Simulation summary

| formula | space group | case | method | remark | highest zone-center phonon [cm-1] |
|---|---|---|---|---|---|
| GaPSSe3 | P1 | +1% biaxial strain in the (001) plane | r2SCAN meta-GGA | without LO-TO splitting | 507 |